Computed values

Task: estimate the r2SCAN+rVV10 result for TaTi5Fe2 (P-4m2).
Answer: near-Fermi-level density of states (DOS, window half-width ≈ 0.4 eV) 1.318 states/eV per atom

Task: estimate the rev-vdW-DF2 result for V (Im-3m).
Answer: near-Fermi-level density of states (DOS, window half-width ≈ 0.2 eV) 1.823 states/eV per atom and mean Fermi velocity ⟨vF⟩ 3.916 10⁵ m/s